Computed values

1. Zn₂Al₅ (C2/m), (100) face, 14.1 Å film: PBE density of states within about 0.2 eV of the Fermi energy 0.378 states/eV per atom
2. LuLa (P6̄m2): r²SCAN density of states within about 0.2 eV of the Fermi energy 1.727 states/eV per atom, ⟨vF⟩ 2.787 10⁵ m/s
3. ordered WSe₁.₅S₀.₅ (Cm), 2D form, 2 layers: r²SCAN (remark: doubtful) CBM depth below vacuum 3.5 eV
4. SnHf2TiO8 (P3m1): PBE formation energy -2.7 eV/atom
5. half-Heusler YAuSn, (110) face, 4.7 Å film: r²SCAN surface energy γ 1.2 J/m²
6. Co₂NiPtSi₈ (P2/m): GFN1-xTB (tight binding) cell volume per atom 15 Å³ per atom
7. ZnPS3 (C2/m), sheet, 1 layer: GLLB-SC calculated minimum direct band gap 4.089 eV
8. W2Mo2S5Se3 (P3m1), Cl substituting for S (site 4 of 5), 1 in 15: PBE+D3(BJ) substitutional energy 1.6 eV